1. rhombohedral AgFeOSe in R3m, #160: PBE formation energy -0.3 eV/atom
2. trigonal Nb$_{3}$VC$_{3}$Si in P3m1, #156: MACE-MPA-0 (machine-learned potential) formation energy -0.5 eV/atom
3. orthorhombic LaScAl$_{2}$O$_{6}$ in Imm2, #44: MACE-MPA-0 (machine-learned potential) formation energy -3.4 eV/atom
4. trigonal ordered Zr$_{0.5}$Hf$_{0.5}$S$_{1.5}$Se$_{0.5}$ in P3m1, #156: PBE+D3(BJ) formation energy -1.6 eV/atom
5. rhombohedral CuGaCr$_{2}$Se$_{6}$ in R3, #146: PBE (remark: doubtful: it includes the strain energy of another functional's geometry) formation energy -0.4 eV/atom
6. orthorhombic TaW$_{4}$ in Fmmm, #69: PBEsol formation energy -0.1 eV/atom
7. La2CCl in R-3m: PBEsol formation energy -1.1 eV/atom
8. cubic Ca$_{3}$CTe in Pm$\bar{3}$m, #221: RPBE formation energy -0.5 eV/atom
9. tetragonal ordered W$_{0.5}$Mo$_{0.5}$O$_{3}$ in P4/mmm, #123: revTPSS (remark: doubtful: it includes the strain energy of another functional's geometry) formation energy -1.8 eV/atom
10. hexagonal LiCo$_{2}$Tl in P6$_{3}$/mmc, #194: SevenNet-l3i5 (machine-learned potential) formation energy 0.3 eV/atom
11. cubic MgAg$_{4}$Sn in F$\bar{4}$3m, #216: SevenNet-0 (machine-learned potential) formation energy 0.0 eV/atom
12. Sr2ZrSnO6 in C2/m: PBEsol (remark: doubtful: it includes the strain energy of another functional's geometry) formation energy -2.9 eV/atom
13. D022 titanium trialuminide: r2SCAN+rVV10 formation energy -0.4 eV/atom [measured: formation enthalpy = -34 kcal/mol]
14. Y2Co17C in C2/m: PBE formation energy -0.1 eV/atom
15. Fe4Co3Ni in P4/mmm: PET-OMat-S (machine-learned potential) formation energy 0.0 eV/atom
16. cubic MnCuPtGa in F$\bar{4}$3m, #216: PET-OMat-S (machine-learned potential) formation energy -0.3 eV/atom
17. Ge5C7 in P3m1: PBE formation energy 0.8 eV/atom
18. orthorhombic Cs$_{2}$PtBr$_{3}$F$_{3}$ in Fmm2, #42: r2SCAN+D3(BJ)+SOC (remark: doubtful: it includes the strain energy of another functional's geometry) formation energy -1.9 eV/atom
19. trigonal Sc$_{5}$InN$_{6}$ in P$\bar{3}$m1, #164: WC (remark: doubtful: it includes the strain energy of another functional's geometry) formation energy -1.7 eV/atom
20. monoclinic Li$_{2}$P$_{3}$ in C2/m, #12: SevenNet-l3i5 (machine-learned potential) formation energy -0.4 eV/atom
21. NiMn in R-3m: PET-OMat-S (machine-learned potential) formation energy 0.1 eV/atom
22. monoclinic Ti$_{3}$TaSi$_{3}$Ge in Pm, #6: PBEsol (remark: doubtful: it includes the strain energy of another functional's geometry) formation energy -0.7 eV/atom
23. trigonal VSnS$_{3}$Se in P3m1, #156: PBE+D3(BJ) formation energy -0.6 eV/atom
24. hexagonal Mn$_{4}$FeGaO$_{7}$ in P6$_{3}$/mmc, #194: PBE+U formation energy -1.9 eV/atom
25. WZ aluminum arsenide: PBEsol+SOC (remark: doubtful: it includes the strain energy of another functional's geometry) formation energy -0.4 eV/atom [measured: AlAs (F-43m): formation enthalpy = -29 kcal/mol]
26. trigonal ordered GaAs$_{0.5}$Sb$_{0.5}$ in P3m1, #156: r2SCAN formation energy -0.3 eV/atom
27. trigonal Hf$_{3}$WFe$_{8}$ in P3m1, #156: PET-OMat-S (machine-learned potential) formation energy -0.2 eV/atom
28. Y2MnCoO6 in P-6m2: PBEsol (remark: not the ground state) formation energy -2.5 eV/atom
29. Bi<sub>2</sub>PbCd in P-4m2: LDA formation energy 0.1 eV/atom
30. hexagonal InBN$_{2}$ in P$\bar{6}$m2, #187: LDA formation energy 0.9 eV/atom
31. monoclinic RuTaO$_{4}$ in P2$_{1}$/c, #14: PBEsol formation energy -1.9 eV/atom
32. rhombohedral MgNi$_{4}$S$_{8}$ in R$\bar{3}$m, #166: r2SCAN (remark: doubtful: it includes the strain energy of another functional's geometry) formation energy -0.5 eV/atom